1. Ru(0001) with 1 ML of H in fcc hollow sites, reaction Hf(MeCp)2Me(OMe) → C14H19HfO* + H* (by C-H scission; Hf(MeCp)2Me(OMe) = methoxo(methyl)bis(methylcyclopentadienyl)hafnium), surface cell area 1.01 nm²: rev-vdW-DF2//r2SCAN+rVV10 (remark: r2SCAN+rVV10 missed its lab check on barriers) transition-state energy referenced to the reactants at infinite separation 0.84 eV
2. (101)-oriented α-cristobalite SiO2 with single ≡Si–OH groups at a surface concentration of 4.9 nm⁻², reaction O-H* + HfCl4 → O-HfCl3* + HCl at a full inhibitor layer of (dimethylamino)trimethylsilane (bound by SiMe3(NMe2) + H* → SiC3H9* + C2H7N; 2.5 per nm²), less one molecule per cell,, surface cell area 1.63 nm²: HSE06-D3(BJ)//r2SCAN+rVV10 (remark: not checked against measurements; from a constrained structure, not a true saddle) transition-state energy referenced to the reactants at infinite separation -0.54 eV, ΔE‡ (from the adsorbed state) 0.69 eV, shift of the transition-state energy by the inhibitor, inhibited less uninhibited surface, each at its best site 0.37 eV
3. amorphous HfO2 with 6.7×10¹⁴ OH/cm², reaction O-H* + ZnEt2 → O-ZnEt* + C2H6 (ZnEt2 = diethylzinc) at a full inhibitor layer of aniline (bound by aniline + OH* → C6H6N* + H2O; 4.2 per nm²), less one molecule per cell,, surface cell area 1.19 nm²: rev-vdW-DF2//r2SCAN+rVV10 (remark: not checked against measurements; one patch of a glass that a learned potential made) transition-state energy referenced to the reactants at infinite separation 0.13 eV, ΔE‡ (from the adsorbed state) 0.69 eV, shift of the transition-state energy by the inhibitor, inhibited less uninhibited surface, each at its best site 0.31 eV, reaction energy to the adsorbed products, relative to the separated reactants -1.41 eV, reaction energy including product desorption, relative to the separated reactants -1.45 eV
4. clean TiN(100), reaction [C8H17S]* + Ru(EtCp)2 → EtCp* + [C8H17S]Ru(EtCp) (Ru(EtCp)2 = bis(ethylcyclopentadienyl)ruthenium) at a full inhibitor layer of 1-octanethiol (bound by OctSH → C8H17S* + ½ H2; 5.6 per nm²), less one molecule per cell,, surface cell area 1.78 nm²: rev-vdW-DF2//r2SCAN+rVV10 (remark: not checked against measurements; from a constrained structure, not a true saddle; the reference layer relaxed to a lower form) transition-state energy referenced to the reactants at infinite separation 7.76 eV, ΔE‡ (from the adsorbed state) 8.28 eV
5. clean (110) facet of W, reaction MoCl5 → MoCl5* (between the inhibitors) at a full inhibitor layer of butanethiol (bound by BuSH → C4H9S* + ½ H2; 6.1 per nm²), less one molecule per cell,, surface cell area 1.48 nm²: r2SCAN+rVV10 (remark: not checked against measurements; the inhibitors move aside, over an unknown barrier; the reference layer relaxed to a lower form; the top may be a constrained point on the way into the layer) transition-state energy referenced to the reactants at infinite separation -1.63 eV
6. clean (111) facet of Pt, reaction MoCl5 → MoCl4* + Cl* at a full inhibitor layer of butylphosphonic acid (bound by BuPO3H2 → PC4H10O3* + ½ H2; 4.8 per nm²), surface cell area 1.67 nm²: rev-vdW-DF2//r2SCAN+rVV10 (remark: not checked against measurements; the inhibitors move aside, over an unknown barrier; the top may be a constrained point on the way into the layer) transition-state energy referenced to the reactants at infinite separation 2.00 eV, shift of the transition-state energy by the inhibitor, inhibited less uninhibited surface, each at its best site 4.36 eV
7. clean (111) facet of Cu, reaction HfCl4 → HfCl3* + Cl* at a full inhibitor layer of 1-hexene (bound by BuCHCH2 → C6H11* + ½ H2; 2.7 per nm²), less one molecule per cell,, surface cell area 1.48 nm²: r2SCAN+rVV10 (remark: not checked against measurements; the inhibitors move aside, over an unknown barrier) transition-state energy referenced to the reactants at infinite separation -1.43 eV, ΔE‡ (from the adsorbed state) 0.16 eV, shift of the transition-state energy by the inhibitor, inhibited less uninhibited surface, each at its best site -0.32 eV, reaction energy to the adsorbed products, relative to the separated reactants -1.45 eV
8. pristine cubic TaN(100), distorted, reaction MoO2Cl2 → MoOCl2* + O* at a full inhibitor layer of pyridine (bound by pyridine → C5H4N* + ½ H2; 5.2 per nm²), surface cell area 1.54 nm²: rev-vdW-DF2//r2SCAN+rVV10 (remark: not checked against measurements; the ideal slab's distortion is peculiar to this cell; the reference layer relaxed to a lower form) transition-state energy referenced to the reactants at infinite separation 0.87 eV, shift of the transition-state energy by the inhibitor, inhibited less uninhibited surface, each at its best site 5.45 eV, reaction energy to the adsorbed products, relative to the separated reactants -0.53 eV
9. clean (110) facet of Mo, reaction Mo(CO)6 → Mo(CO)5* + CO* at a full inhibitor layer of butyltrihydroxysilane (bound by Si(nBu)(OH)3 → SiC4H11O3* + ½ H2; 5.2 per nm²), surface cell area 1.54 nm²: optB88-vdW//r2SCAN+rVV10 (remark: not checked against measurements; an inhibitor lifts off the surface, over an unknown barrier; from a constrained structure, not a true saddle; includes a rearrangement of the surface; other bonds change too; the inhibitors move aside, over an unknown barrier; the reference layer relaxed to a lower form) transition-state energy referenced to the reactants at infinite separation 6.61 eV, ΔE‡ (from the adsorbed state) 7.15 eV, shift of the transition-state energy by the inhibitor, inhibited less uninhibited surface, each at its best site 10.93 eV
10. amorphous Al2O3 with 7.2×10¹⁴ OH/cm², reaction O-H* + WOCl4 → O-WOCl3* + HCl at a full inhibitor layer of (dimethylamino)trimethylsilane (bound by SiMe3(NMe2) + H* → SiC3H9* + C2H7N; 2.7 per nm²), surface cell area 1.11 nm²: optB88-vdW//r2SCAN+rVV10 (remark: not checked against measurements; one patch of a glass that a learned potential made; the slab has a lower form) transition-state energy referenced to the reactants at infinite separation 0.41 eV, ΔE‡ (from the adsorbed state) 1.29 eV, shift of the transition-state energy by the inhibitor, inhibited less uninhibited surface, each at its best site 1.71 eV, reaction energy to the adsorbed products, relative to the separated reactants 0.15 eV, reaction energy including product desorption, relative to the separated reactants 0.18 eV
11. hydroxylated hexagonal La2O3(0001), with 10.0 OH per nm², reaction O-H* + Ru(EtCp)2 → O-Ru(EtCp)* + EtCpH (Ru(EtCp)2 = bis(ethylcyclopentadienyl)ruthenium) at a full inhibitor layer of butanethiol (bound by BuSH + OH* → C4H9S* + H2O; 5.8 per nm²), 1.20 nm² cell: optB88-vdW//r2SCAN+rVV10 (remark: not checked against measurements; from a constrained structure, not a true saddle; the slab has a lower form; the surface has many forms, and lower ones may exist) transition-state energy referenced to the reactants at infinite separation 11.97 eV, shift of the transition-state energy by the inhibitor, inhibited less uninhibited surface, each at its best site 10.89 eV
12. monoclinic ZrO2(-111), hydroxylated (4.5 bridging OH per nm²), reaction [C6H5N]H* + Zr(NMe2)4 → [C6H5N]Zr(NMe2)3* + HNMe2 (Zr(NMe2)4 = tetrakis(dimethylamido)zirconium) at a full inhibitor layer of aniline (bound by aniline + OH* → C6H6N* + H2O; 2.3 per nm²), less one molecule per cell,, surface cell area 1.33 nm²: r2SCAN+rVV10 (remark: not checked against measurements) transition-state energy referenced to the reactants at infinite separation -0.89 eV, ΔE‡ (from the adsorbed state) 1.25 eV, reaction energy to the adsorbed products, relative to the separated reactants -2.07 eV, reaction energy including product desorption, relative to the separated reactants -2.51 eV